Simulation summary

Compound  Case  Functional  Minimum bond length from adsorbed-species carbon to surface iridium [Å]  Minimum bond length from adsorbed-species oxygen to surface iridium [Å]  d_C–H of the adsorbed species [Å]  d_C–O of the adsorbed species [Å]
HCHO on CH2CHCH2-precovered Ir(111) (2.9 CH2CHCH2/nm²)  1.03 nm² surface supercell  rev-vdW-DF2  2.13  2.02  1.11  1.40